Computed values

MgIn2Se4 (I-4) was studied in DD-RSH-CAM with spin-orbit coupling, where its calculated DD-RSH-CAM minimum direct gap minus fundamental gap equals 0.00 eV.